Computed values

| compound | symmetry | system | functional | compression modulus [GPa] |
|---|---|---|---|---|
| rhombohedral GdMnAu2 intermetallic | No. 166 | - | DFT (r2SCAN) | 91 |
| hexagonal ScCuSn intermetallic | No. 186 | - | DFT (r2SCAN) | 93 |
| orthorhombic VRuP (vanadium ruthenium phosphide) | No. 62 | no spin | DFT (r2SCAN) | 256 |
| orthorhombic lithium magnesium germanate (Li2MgGeO4) | No. 74 | - | DFT (r2SCAN) | 134 |
| tetragonal W2NiIr4Ga intermetallic | No. 123 | - | DFT (r2SCAN) | 297 |
| tetragonal CoIrO4 (cobalt iridium oxide) | No. 113 | - | DFT-PBE | 243 |
| tetragonal CeNBr | No. 129 | - | DFT (r2SCAN) | 32 |
| orthorhombic VWB2 (vanadium tungsten boride) | No. 38 | - | DFT-PBE | 310 |
| hexagonal La2Ir9Be4Pb2 intermetallic | No. 191 | - | DFT (r2SCAN) | 160 |
| hexagonal GdGa2 intermetallic | No. 191 | - | DFT (r2SCAN) | 80 |
| orthorhombic BaHgSe2 (barium mercury selenide) | No. 26 | - | r²SCAN+rVV10 | 35 |
| monoclinic Ca3Lu4O9 (calcium lutetium oxide) | No. 12 | - | DFT (r2SCAN) | 139 |
| orthorhombic Li2Y3CuSn3 intermetallic | No. 38 | - | DFT (r2SCAN) | 61 |
| tetragonal BaPt3Ga4 intermetallic | No. 123 | no spin | DFT (r2SCAN) | 91 |
| Na3NbO4 | Pmn21 | - | DFT (r2SCAN) | 45 |
| hexagonal Na2PtP (sodium platinum phosphide) | No. 194 | - | DFT (r2SCAN) | 45 |